DFT results

1. TiWMn4 intermetallic (space group P-3m1, trigonal): SevenNet-0 (machine-learned potential) (remark: without LO-TO splitting) top zone-centre optical mode 314 cm^-1
2. V2TeSe6 (space group P-31m, trigonal): rev-vdW-DF2 (remark: without LO-TO splitting) top zone-centre optical mode 243 cm^-1
3. Co3PtNi2 intermetallic (space group P3m1, trigonal): MACE-MPA-0 (machine-learned potential) (remark: without LO-TO splitting) top zone-centre optical mode 253 cm^-1
4. Ta8Mo intermetallic (space group I4/mmm, tetragonal): DFT (PBEsol) (remark: without LO-TO splitting) top zone-centre optical mode 185 cm^-1
5. Ga2Si2Se7 (space group C2/m, monoclinic): DFT (PBEsol) (remark: without LO-TO splitting) top zone-centre optical mode 388 cm^-1
6. KBaMo6S6 (space group P-6): PET-OMAD-S (machine-learned potential) (remark: without LO-TO splitting) top zone-centre optical mode 340 cm^-1
7. YGaF6 (space group Fm-3m): DFT (PBEsol) (remark: without LO-TO splitting) top zone-centre optical mode 642 cm^-1
8. CuZn5Ga4 intermetallic (space group R-3m, rhombohedral): DFT (PBEsol) (remark: without LO-TO splitting) top zone-centre optical mode 221 cm^-1
9. hafnium niobium nitride Hf4NbN4 (space group I4/m, tetragonal): PET-MAD-S 1.6 (machine-learned potential) (remark: without LO-TO splitting) top zone-centre optical mode 534 cm^-1
10. Ga2AsPO6 (space group R3m, rhombohedral): MACE-MPA-0+D3(BJ) (machine-learned potential) (remark: without LO-TO splitting) top zone-centre optical mode 796 cm^-1
11. cobalt germanide Co5Ge (space group Cmmm, orthorhombic): MACE-MPA-0 (machine-learned potential) (remark: without LO-TO splitting) top zone-centre optical mode 241 cm^-1
12. Y2MgAl intermetallic (space group P4/mmm, tetragonal): DFT (PBEsol) (remark: without LO-TO splitting) top zone-centre optical mode 238 cm^-1
13. VSn2S6 (space group C2/m): rVV10 (remark: without LO-TO splitting) top zone-centre optical mode 306 cm^-1
14. CdHg4Se2Te3 (space group R3m, rhombohedral): Stillinger-Weber (force field) (remark: without LO-TO splitting) top zone-centre optical mode 238 cm^-1
15. gadolinium tantalum sulfide GdTaS4 (space group C2/c, monoclinic): SevenNet-0 (machine-learned potential) (remark: without LO-TO splitting) top zone-centre optical mode 431 cm^-1
16. sodium barium cadmium arsenide NaBaCdAs (space group P4/nmm, tetragonal): r2SCAN meta-GGA (remark: without LO-TO splitting) top zone-centre optical mode 145 cm^-1
17. Ru6Ag6CuNi3 intermetallic (space group Fmm2, orthorhombic): SevenNet-l3i5 (machine-learned potential) (remark: without LO-TO splitting) top zone-centre optical mode 236 cm^-1
18. Ba4Co intermetallic (space group Pm-3m, cubic): MACE-MPA-0 (machine-learned potential) (remark: without LO-TO splitting) top zone-centre optical mode 83 cm^-1
19. ZrIn6 intermetallic (space group Fm-3m, cubic): DFT-LDA (remark: without LO-TO splitting) top zone-centre optical mode 186 cm^-1
20. silver zinc gallium oxide AgZn2GaO4 (space group I-42m, tetragonal): SevenNet-0 (machine-learned potential) (remark: without LO-TO splitting) top zone-centre optical mode 601 cm^-1
21. palladium nickel antimonide Pd2NiSb4 (space group R-3m, rhombohedral): DFT (PBEsol) (remark: without LO-TO splitting) top zone-centre optical mode 215 cm^-1
22. Y3CoAg2 intermetallic (space group P4/mmm, tetragonal): MACE-MPA-0 (machine-learned potential) (remark: without LO-TO splitting) top zone-centre optical mode 160 cm^-1
23. Ag4IrNiAl6 intermetallic (space group P4mm, tetragonal): SevenNet-l3i5 (machine-learned potential) (remark: without LO-TO splitting) top zone-centre optical mode 378 cm^-1
24. Ge4SSe6Te (space group P3m1, trigonal): rVV10 (remark: without LO-TO splitting) top zone-centre optical mode 309 cm^-1
25. MgSc2Se4 (space group I-4): PET-OMat-S+D3(BJ) (machine-learned potential) (remark: without LO-TO splitting) top zone-centre optical mode 297 cm^-1
26. Ni2CuAl (space group P4/mmm): r2SCAN meta-GGA (remark: without LO-TO splitting) top zone-centre optical mode 331 cm^-1
27. barium strontium lead telluride Ba2SrPbTe4 (space group P2/m, monoclinic): DFT (PBEsol) (remark: without LO-TO splitting) top zone-centre optical mode 129 cm^-1
28. lead palladium oxide Pb2PdO3 (space group Immm, orthorhombic): MACE-MPA-0 (machine-learned potential) (remark: without LO-TO splitting) top zone-centre optical mode 497 cm^-1
29. CuNiSn intermetallic (space group P-62m, hexagonal): MACE-MPA-0 (machine-learned potential) (remark: without LO-TO splitting) top zone-centre optical mode 206 cm^-1
30. In2Ga3As2Sb3 (space group R3m): PET-MAD-S 1.6 (machine-learned potential) (remark: without LO-TO splitting) top zone-centre optical mode 250 cm^-1
31. vanadium tungsten titanium carbide V3WTi2C6 (space group C2/m, monoclinic): SevenNet-0 (machine-learned potential) (remark: without LO-TO splitting) top zone-centre optical mode 687 cm^-1
32. cesium hafnium oxide Cs2HfO3 (space group Cmcm, orthorhombic): r2SCAN+D3(BJ) (remark: without LO-TO splitting) top zone-centre optical mode 709 cm^-1